Simulation summary

Compound	Space group	Method	Result
TiZrGe	P4/nmm	DFT-r2SCAN	calculated density 6.43 g/cm^3; signed distance to the hull of all other phases (positive above) -46 meV atom⁻¹; atomisation energy per atom 5.58 eV/atom; total DOS at the Fermi energy 0.45 per eV per atom
Al2Mg13O16	R-3m	DFT-r2SCAN	calculated density 3.57 g/cm^3; signed distance to the hull of all other phases (positive above) 28 meV atom⁻¹; atomisation energy per atom 5.42 eV/atom
AgPt6Hf	P4/mmm	DFT-r2SCAN	calculated density 19.07 g/cm^3; atomisation energy per atom 6.02 eV/atom; total DOS at the Fermi energy 0.88 per eV per atom
NdFe4B	P6/mmm	DFT-r2SCAN	calculated density 7.66 g/cm^3; signed distance to the hull of all other phases (positive above) 62 meV atom⁻¹; total DOS at the Fermi energy 0.52 per eV per atom
Al2LiCsTe2Se2	C2/m	r2SCAN+rVV10	calculated density 4.04 g/cm^3; signed distance to the hull of all other phases (positive above) 44 meV atom⁻¹; atomisation energy per atom 3.62 eV/atom
PdCs2Te2	Immm	r2SCAN+rVV10	calculated density 5.50 g/cm^3; signed distance to the hull of all other phases (positive above) -23 meV atom⁻¹; atomisation energy per atom 3.17 eV/atom
Mg2SrF6	P-31m	DFT-r2SCAN	calculated density 3.39 g/cm^3; signed distance to the hull of all other phases (positive above) 21 meV atom⁻¹; atomisation energy per atom 5.11 eV/atom
Pd2Cu	P63/mmc	DFT-r2SCAN	calculated density 10.98 g/cm^3; signed distance to the hull of all other phases (positive above) 28 meV atom⁻¹; atomisation energy per atom 4.08 eV/atom; total DOS at the Fermi energy 1.05 per eV per atom
Fe6O7	C2	r2SCAN+U+rVV10	calculated density 5.24 g/cm^3
MnLi31O8SeCl15	P4mm	PBE0	calculated density 2.22 g/cm^3; signed distance to the hull of all other phases (positive above) 42 meV atom⁻¹
YB3C3	Cmme	DFT-r2SCAN	calculated density 3.53 g/cm^3; atomisation energy per atom 6.81 eV/atom; total DOS at the Fermi energy 0.015 per eV per atom
Cu2MgY2	P4/mbm	DFT-r2SCAN	calculated density 5.07 g/cm^3; signed distance to the hull of all other phases (positive above) -13 meV atom⁻¹; atomisation energy per atom 3.78 eV/atom; total DOS at the Fermi energy 1.07 per eV per atom
W7Fe8RuSi8	F-43m	DFT-r2SCAN	calculated density 10.26 g/cm^3; signed distance to the hull of all other phases (positive above) 159 meV atom⁻¹; atomisation energy per atom 5.83 eV/atom
Ni26Bi15S16	Pm	r2SCAN+rVV10	calculated density 8.58 g/cm^3; atomisation energy per atom 4.07 eV/atom; total DOS at the Fermi energy 0.33 per eV per atom
ZnTi2Sb3	R3m	DFT-r2SCAN	calculated density 6.08 g/cm^3; signed distance to the hull of all other phases (positive above) 118 meV atom⁻¹; atomisation energy per atom 3.37 eV/atom; total DOS at the Fermi energy 0.39 per eV per atom
Sc14Pb2N10S3	P-6m2	DFT-r2SCAN	calculated density 4.98 g/cm^3; signed distance to the hull of all other phases (positive above) 137 meV atom⁻¹; atomisation energy per atom 5.94 eV/atom; total DOS at the Fermi energy 0.09 per eV per atom
V6In5AgO24	P-1	r2SCAN+U	calculated density 4.66 g/cm^3; signed distance to the hull of all other phases (positive above) 24 meV atom⁻¹
CdGe3S4	R-3m	r2SCAN+rVV10	calculated density 4.36 g/cm^3; signed distance to the hull of all other phases (positive above) 94 meV atom⁻¹; atomisation energy per atom 3.56 eV/atom
Mg14CuBS16	Cm	r2SCANh	calculated density 2.24 g/cm^3; signed distance to the hull of all other phases (positive above) 76 meV atom⁻¹
TbCsTeCl2	Pnma	HSEsol	calculated density 4.77 g/cm^3; signed distance to the hull of all other phases (positive above) 26 meV atom⁻¹
Li3As4O12	P-1	r2SCAN+rVV10	calculated density 4.65 g/cm^3; signed distance to the hull of all other phases (positive above) 78 meV atom⁻¹; atomisation energy per atom 4.26 eV/atom
Ti9Mg6N16	C2/m	DFT-r2SCAN	calculated density 4.28 g/cm^3; atomisation energy per atom 5.73 eV/atom
HgAgPd4Y	Cmmm	DFT-r2SCAN	calculated density 11.28 g/cm^3; signed distance to the hull of all other phases (positive above) 20 meV atom⁻¹; atomisation energy per atom 3.96 eV/atom; total DOS at the Fermi energy 0.29 per eV per atom
IrMg	Pm-3m	r2SCAN+rVV10	calculated density 12.31 g/cm^3; signed distance to the hull of all other phases (positive above) 98 meV atom⁻¹; atomisation energy per atom 4.96 eV/atom; total DOS at the Fermi energy 0.75 per eV per atom
Hf2Sc3B4N3	R-3m	DFT-r2SCAN	calculated density 7.47 g/cm^3; signed distance to the hull of all other phases (positive above) 99 meV atom⁻¹; atomisation energy per atom 6.85 eV/atom; total DOS at the Fermi energy 0.17 per eV per atom
Cu24Ge7Te	Imm2	DFT-r2SCAN	calculated density 8.82 g/cm^3; signed distance to the hull of all other phases (positive above) 56 meV atom⁻¹; atomisation energy per atom 3.79 eV/atom; total DOS at the Fermi energy 0.24 per eV per atom
Ca2Ru2O7	Fd-3m	DFT-r2SCAN	calculated density 4.94 g/cm^3; signed distance to the hull of all other phases (positive above) 9 meV atom⁻¹; atomisation energy per atom 5.31 eV/atom
cesium monosilicide (CsSi)	P-43n	r2SCAN+rVV10	calculated density 3.52 g/cm^3; signed distance to the hull of all other phases (positive above) -187 meV atom⁻¹; atomisation energy per atom 2.99 eV/atom
Sr3TeS2	Immm	r2SCAN+rVV10	calculated density 4.13 g/cm^3; signed distance to the hull of all other phases (positive above) 55 meV atom⁻¹; atomisation energy per atom 4.70 eV/atom
SnLa3CsTe3	R3m	DFT-r2SCAN	calculated density 5.49 g/cm^3; signed distance to the hull of all other phases (positive above) 45 meV atom⁻¹; atomisation energy per atom 4.38 eV/atom
Li2SiH6	P42/mnm	DFT-r2SCAN	calculated density 1.10 g/cm^3; atomisation energy per atom 2.60 eV/atom
Al2OsY	Cmcm	DFT-r2SCAN	calculated density 7.20 g/cm^3; signed distance to the hull of all other phases (positive above) 93 meV atom⁻¹; atomisation energy per atom 5.38 eV/atom; total DOS at the Fermi energy 0.71 per eV per atom